reaction Ru(C6H6)(chd)(g) + 6 NH3(g) → Ru(s) + C6H6(g) + 6 HCN(g) + 10 H2(g), chd: 1,3-cyclohexadiene by r²SCAN+rVV10//rev-vdW-DF2 (remark: this method missed its lab check, putting depositions too far uphill) → reaction energy (electronic) 13.36 eV, ΔG at 200 °C with each gas at 1 bar 4.55 eV, ΔG at 300 °C with each gas at 1 bar 3.19 eV, ΔG at 400 °C with each gas at 1 bar 1.81 eV
amorphous ternary oxide containing indium and zinc in a mole ratio of 5 to 1, O atom (bonded to 4 In; to 3 In without the defect; 2.53 Å from the defect) at an O vacancy with one H 4.1 Å away (charge +1; as H on metal; the missing O was bonded to 4 In; the metals nearest to the vacant site are In at 2.2 Å, In at 2.3 Å, In at 2.5 Å, In at 2.7 Å and Zn at 2.9 Å) by LAK on r²SCAN geometries (remark: such values missed their lab check; a learned potential made the glass) → ¹⁷O quadrupole coupling C_Q (eQV_zz/h) 2.80 MHz
zircon (ZrSiO4), Ag_Si, best-case growth conditions for incorporation, μ_Ag = 0 eV and μ_Si = -7.11 eV with the elemental standard states as zero by r²SCAN with HSE06 band edges (remark: not converged with the cell's size; not checked against measurements) → midgap formation energy 4.14 eV
α-Ga2O3:W (R-3c) with 1.56% of Ga replaced by W (6.5 × 10^20 cm^-3), non-SOC calculation, ordered array of neutral impurities, host at its undoped r2SCAN lattice constants by TASK on r²SCAN geometries (remark: not checked against measurements) → total magnetic moment per dopant 3 μB, local spin moment m_W 2.39 μB, local magnetic moment on the neighbors of W 0.01 μB
rock-salt lead selenide [Fm-3m], Ca_Pb by r²SCAN+rVV10 with HSE06 band edges (remark: this method missed its lab check) → single stable charge state of the dopant 0.00 e
interstitial F in amorphous Ga-Zn oxide (Ga:Zn = 1:2) by r2SCAN meta-GGA (remark: a learned potential made the glass; not checked against measurements; a lower hop is often missed; one hop doesn't show how mobile it is) → standard deviation over sites of the lowest single-hop barrier for F migration, charge -1 0.33 eV
diffusion of the pair of substitutional Zn and a vacancy on Ru sites in bulk CsCl-type RuAl by RPBE (remark: not checked against measurements) → E_m 2.17 eV
non-crystalline SiOCN with 11 atom % H (represented by Si40O40N18C10H14), reaction Si-O + HCl → Si-Cl + H-O of one molecule with one Si-O bond, single typical site: bond length 1.62 Å, Si under attack with 3 O and 1 N neighbors, departing O with 2 Si neighbors and a bond angle of 120° by transition-state theory on r²SCAN+rVV10 (remark: not checked against measurements; the glass is a bond-switching model; rough, as the saddle's unstable mode wasn't resolved; the attacked bond doesn't fully break; a higher saddle may lie on the way; no tunnelling or back reaction) → decadic logarithm of the kinetic prefactor in s⁻¹ with the zero-point vibrational term at 900 °C 12.1
α-alumina [R-3c], V_Al–Cl_O complex, ground-state configuration in each charge state by HSE06 hybrid DFT (remark: the spin is unsure; not checked against measurements) → (-1/0) charge transition level above the VBM 1.71 eV, linear pressure coefficient of ε(0/-1) − E_VBM 7 meV/GPa, pressure coefficient of the depth of the (0/-1) charge transition level below the conduction band edge 44 meV/GPa
clean monoclinic HfO2(-111) surface, W atom (in F4W; bonded to 4 F, and to 2 O of the surface) of the adsorbed product of the step WF5* → WF4* + F* (earlier: WF6 dissociates at its bond to F), areal coverage of 0.76 per square nanometer by HSE06 ΔSCF on r²SCAN+rVV10 geometries (remark: its lab check passed, but had no case like this; its calibration, in a metal, may not carry over; the product may have lower forms; less sure, as electrons probably drifted into a level that the hole pulls down; less sure for a transition metal in a compound) → W 4f7/2 binding energy (referenced to the vacuum level of the adsorbate-free surface, calibrated to one measured line) 42.14 eV
magnesium oxide (MgO), Co_Mg, charge +2, spin 1/2, about D3d symmetry, nucleus: O with 6 Mg at 2.09 to 2.12 Å, 3.62 Å from the atom with the most spin, mean of 6 alike by DD-PBE0 on HSE06 geometries → isotropic hyperfine interaction with the oxygen-17 nucleus -0.32 MHz, ¹⁷O dipolar hyperfine coupling T (A∥ = a_iso + 2T) -0.28 MHz, oxygen-17 quadrupole coupling constant (QCC) -0.03 MHz, spin-up minus spin-down electron count in the atom's Voronoi cell 0.001 electrons
AlIr [Pm-3m], randomly distributed substitutional Ti on Al sites, Al-site fraction 6%, overall site fraction 2.8/100 by LDA on PBEsol geometries → N(E_F) 0.30 states/(eV atom)
single Mo adatom on Co-substituted Ta(110) (Co in 1/4 of the top layer) by transition-state theory on r²SCAN+rVV10 with PBEsol's prefactor (remark: not checked against measurements; the adatom is metastable, as it's lower once it enters or rearranges the surface; the slab's magnetism may be an artefact; the added element's arrangement is assumed; the prefactor is assumed, and may be tenfold off) → adatom-surface atom exchange rate per path at 25 °C 2e+06 s⁻¹, adatom-surface atom exchange rate per path at 100 °C 3.7e+07 s⁻¹, adatom-surface atom exchange rate per path at 250 °C 1.1e+09 s⁻¹, adatom-surface atom exchange rate per path at 400 °C 6.8e+09 s⁻¹
aqueous oxidation of the Si-C bond in Si(OH)2F-CH2SiH3, a cluster model of SiC or SiCO, by the HO2⁻ anion, microsolvated by 3 additional H2O, c(etchant) = 1 mol/L, oxidation in multiple steps by PBE0-D3(BJ)/SMD//B3LYP-D4 (remark: this method missed its lab check; the change with temperature is unreliable) → common logarithm of the transition-state theory (TST) rate per bond per second in 1 molar etchant at 80 °C -4.1
bare Co(0001) slab, surface Co atom (bonded to H and 9 Co, and to O of the adsorbate; 0.1 Å above the adsorbate-free surface's top heavy atom) beside the adsorbed product of the step OMe* → H2C=O* + H* (earlier: OMe is adsorbed alone), areal coverage of 1.19 per square nanometer by r²SCAN ΔSCF on r²SCAN+rVV10 geometries (remark: its calibration, in a metal, may not carry over; the product may have lower forms; about the mean of a spin-split line) → Co 2p3/2 binding energy (referenced to the Fermi level, calibrated to one measured line) 778.40 eV
amorphous Ga-Zn oxide (Ga:Zn = 5:1), Ga atom (bonded to 5 O; 3.92 Å from the defect) at interstitial H (charge -1; as H on metal; nearest metals Ga at 1.5 Å, Ga at 2.5 Å, Ga at 2.8 Å, Ga at 2.9 Å and Ga at 2.9 Å) by r2SCAN meta-GGA (remark: such values missed their lab check; a learned potential made the glass; usually not the lowest form at this charge; includes a lasting rearrangement of the glass) → quadrupole interaction constant C_Q of the ⁷¹Ga nucleus -12.7 MHz, EFG asymmetry parameter η 0.63